At the r²SCAN+rVV10 level, the reaction N-H* + MoO2(acac)2 → N-MoO(OH)(acac)2* (MoO2(acac)2 = bis(acetylacetonato)dioxomolybdenum) on amorphous Si3N4 film surface with NH2 and NH site densities of 4.3 and 4.3 nm⁻², respectively (cell footprint 2.33 nm²) (remark: this method missed its lab check on barriers; its edge-sharing tetrahedra may be unusually reactive; one patch of a glass that a learned potential made; the slab has a lower form) shows a reaction barrier from the adsorbed state of 0.88 eV and a transition-state energy relative to the separated reactants of -0.32 eV.
At the ωB97M-V//r²SCAN+rVV10 with a CCSD(T) cluster correction level, the reaction O-SiHMe2* + H2O → O-SiMe2(OH)* + H2 (co-reactant's ligand exchange; following O-H* + SiH2Me2 → O-SiHMe2* + H2; the grafted Si is bonded to one O of the surface) on amorphous SiO2 with 4.1 OH per nm² (1.45 nm² cell) (remark: r2SCAN+rVV10 missed its lab check on barriers; one patch of a glass that a learned potential made) shows an energy barrier measured from the adsorbed state of 1.54 eV, a transition-state energy relative to the separated reactants of 1.06 eV and a ΔE‡_rev (adsorbed products) of 2.37 eV.
According to ωB97M-V//r²SCAN+rVV10 with a CCSD(T) cluster correction, the reaction GeH2* → Ge* + H2(g) (elimination from an adsorbed fragment; the group's H leaves with one of its own H atoms) bridging neighbouring atoms of two dimers in one row (Ge and Ge) on otherwise H-covered Si(001)-2×1, with its top layer of Ge (2.36 nm² cell) (remark: not checked against measurements; a lower path may exist) has an activation energy of 1.81 eV and a ΔE‡_rev (adsorbed products) of 1.22 eV.
At the r²SCAN+rVV10 level, the reaction Cl* + H* → HCl(g) (recombinative desorption) at neighbouring atoms of two dimers in one row (Ge-Cl and Ge-H) on otherwise clean Ge(001)-2×1 with one C atom at the other end of the first atom's dimer (cell cross-section 2.56 nm² parallel to the surface) (remark: this method missed its lab check on barriers) shows an activation energy of 1.67 eV and a ΔE‡_rev (adsorbed products) of 0.15 eV.
According to optB88-vdW//r²SCAN+rVV10, the reaction PH3 → PH2* + H* on adsorbate-free Si(100) with p(2×2) dimer buckling (cell footprint 1.18 nm²) (remark: r2SCAN+rVV10 missed its lab check on barriers; a lower path may exist) has a reaction barrier from the adsorbed state of 0.44 eV and a transition-state energy relative to the separated reactants of -0.71 eV.
According to r²SCAN+rVV10, the reaction SiMe2Cl2 → C2H5Cl2Si* + H* (by C-H scission; SiMe2Cl2 = dichlorodimethylsilane) on clean ruthenium (0001) surface (cell footprint 1.01 nm²) (remark: this method missed its lab check on barriers) has a reaction barrier from the adsorbed state of 0.44 eV and a transition-state energy relative to the separated reactants of -0.46 eV.
At the rev-vdW-DF2//r²SCAN+rVV10 level, the etch step CHF3(g) → CF2 (near the surface, with no covalent bond to it) + F (on 1 Al) + H (on 1 O) (CHF3 breaking its C-F bond) on bare (0001) face of alpha-phase Al2O3 (simulation cell with a 1.37 nm² cross-section parallel to the surface) (remark: not checked against measurements) shows an energy barrier from the adsorbed state of 0.56 eV, a transition-state energy relative to the separated reactants of -0.13 eV and an activation barrier in the reverse direction of 0.03 eV.
At the r²SCAN+rVV10 level, the reaction Ge-H* + MoO2Cl2 → Ge-MoO2Cl* + HCl (ligand exchange on a hydrogen-ended surface) on H-ended Ge(111), one H bonded to each top-layer Ge atom (cell cross-section 1.25 nm² parallel to the surface) (remark: not checked against measurements) shows an energy barrier measured from the adsorbed state of 1.17 eV, a transition-state energy relative to the separated reactants of 0.84 eV, a ΔE‡_rev (adsorbed products) of 0.46 eV and an overall reaction barrier, maximum energy rise from any state to a subsequent state, including product desorption of 1.17 eV.